First-principles data

Task: estimate the PBEsol result for Cu₃AgTiTe₄ (space group I222) (ε_biax = -0.8% in the (001) plane).
Answer: strain energy per atom 0.815 meV/atom and avg. in-plane stress (+ = tension) -0.624 GPa

Task: estimate the PET-OMat-S (machine-learned potential) result for Fe2Mn3Pt (space group P-3m1) (-3.6% biaxial strain in the (0001) plane).
Answer: strain energy per atom 43.52 meV/atom and avg. in-plane stress (+ = tension) -16.15 GPa

Task: estimate the SevenNet-0 (machine-learned potential) result for RhCo₃Ni₂Ga₆ (space group I4/mmm) (ε_biax = -3% in the (110) plane).
Answer: strain energy per atom 3.098 meV/atom and avg. in-plane stress (+ = tension) -1.298 GPa

Q: What does PET-MAD-S 1.6 (machine-learned potential) give for RaSr₂PdO₅ (space group Immm) (uniaxial strain ∥ [010]: +1.6%, transverse dimensions constant)?
A: The strain energy per atom is 2.093 meV/atom and the applied uniaxial stress (σ > 0 for tension) is 2.658 GPa.

Task: estimate the r²SCAN+SOC result for A15 V₃Sn (ε_biax = -1.5% in the (111) plane).
Answer: strain energy per atom 2.379 meV/atom and avg. in-plane stress (+ = tension) -1.630 GPa

Q: What does PBEsol give for In₈Al₂P₈BiSb (space group Pm) (ε_biax = +1% in the (010) plane)?
A: The strain energy per atom is 1.864 meV/atom and the avg. in-plane stress (+ = tension) is 1.158 GPa.

Task: estimate the MACE-MPA-0 (machine-learned potential) result for NiPt (space group P2/m) (under uniaxial strain of +2% in the [001] direction).
Answer: strain energy per atom 3.346 meV/atom and applied uniaxial stress (σ > 0 for tension) 3.919 GPa

Q: What does optPBE-vdW give for PbSn₂S₃ (space group P3̄m1) (uniaxial strain ∥ [11̄00]: -2.25%, transverse dimensions constant)?
A: The strain energy per atom is 4.016 meV/atom and the applied uniaxial stress (σ > 0 for tension) is -2.143 GPa.

Task: estimate the PBEsol result for YIr₂In (space group P6₃/mmc) (uniaxial strain ∥ [11̄00]: +4.5%, transverse dimensions constant).
Answer: strain energy per atom 22.45 meV/atom and applied uniaxial stress (σ > 0 for tension) 8.041 GPa

Task: estimate the MACE-MPA-0 (machine-learned potential) result for tetragonal rutile SnO₂ (ε_biax = -0.75% in the (100) plane).
Answer: strain energy per atom 1.116 meV/atom and avg. in-plane stress (+ = tension) -1.901 GPa

Task: estimate the PBEsol result for BiAlB₂O₆ (space group C2) (shear strain of +1.12% between the [100] and [010] directions).
Answer: strain energy per atom 0.175 meV/atom and shear stress 0.353 GPa

Task: estimate the MACE-MPA-0 (machine-learned potential) result for Fe5Co5PtNi (space group Imm2) (-0.5% biaxial strain in the (001) plane).
Answer: strain energy per atom 0.217 meV/atom and avg. in-plane stress (+ = tension) -0.578 GPa